BiTeSe (space group P-1) by r²SCAN+rVV10 → magnetic moment 0.00 μB/atom
TiTaW3Cd (space group P4/nmm) by DFT-PBEsol → formation energy -0.07 eV/atom
Na2Sr3O4 (space group R-3m) by r²SCAN+rVV10 → density 4.36 g/cm³, energy above competing phases 13 meV/atom, cohesive energy 4.64 eV/atom
Ba5Pt2In (space group I4/mcm) by DFT-r2SCAN → density 6.58 g/cm³, energy above competing phases 17 meV/atom, cohesive energy 3.66 eV/atom, states at Fermi level 0.71 per eV per atom
C5H6O2N2 (space group Ibam) by r²SCAN+rVV10 → depth of the self-trapped hole's level 0.67 eV, hole self-trapping energy 0.26 eV
GdAg16In14GaSe16S16 (space group P1) by r²SCAN+rVV10 (remark: the magnetic order is undecided) → magnetic moment 0.11 μB/atom
TlSc3O6 (space group Ia-3) by DFT-r2SCAN → bulk modulus 171 GPa
Na2Ca11Mg21Ga2O36 (space group P3m1) by PBE0 → formation energy -2.68 eV/atom
Sr8Al12SnO24 (space group Pm-3m), (110) surface by DFT-r2SCAN → work function 3.46 eV
CuVS3 (space group Pnma) by r²SCANh → magnetic moment 0.00 μB/atom
Ru9Rh6PdAu8 (space group C2/m) by DFT-r2SCAN → volume 14.9 Å³/atom
LiBaAl3N4 (space group P4_2/m) by DD-RSH-CAM with spin-orbit coupling → theoretical band gap 4.13 eV
YAu2 (space group I4/mmm), (110) surface by r²SCAN+rVV10 → work function 3.83 eV
YBiO4 (space group P2/c) by r²SCAN+rVV10 → volume 13.0 Å³/atom
Rb2Mg3Mo6O16 (space group P6_3/mmc) by DFT-HSE06 → theoretical band gap 2.78 eV
Ba2Ca3Si2N6 (space group C2/c) by DFT-HSE06 → theoretical least direct gap 3.06 eV